Simulation summary

Compound & Method & Remark & Result \\
\hline
lone cobalt atom on copper (111) carrying 25% of a monolayer of sulfur & r2SCAN+rVV10 & the added element's arrangement is assumed & shortest distance to an S atom at the most stable adsorption site 2.32 Å; elevation above the unadsorbed surface's outermost atom at the energetically lowest site 0.30 Å; net Bader charge at the lowest-energy adsorption site 0.70 e; magnitude of the Hirshfeld atomic spin population N↑ − N↓ of the adatom at the minimum-energy site 2.00 μB \\
single Si adatom on monolayer MoS$_2$ & r2SCAN+rVV10 & functionals disagree on its spin & closest S separation at the diffusion saddle point (lowest-barrier hop) 2.25 Å; Δz from the clean surface's topmost atom, at the saddle point of the hop with the lowest activation energy 1.83 Å; net Bader charge at the saddle point of the lowest-energy hopping path 0.74 e; adatom spin moment magnitude (Hirshfeld) at the lowest-barrier hopping saddle point 0.22 μB \\